At the DFT-r2SCAN level, Ni2SiP (space group #26) shows a calculated E_gap of 0.0 eV. At the DFT-HSE06 level, CsPOS2 (space group #71) shows a calculated E_gap of 4.1 eV.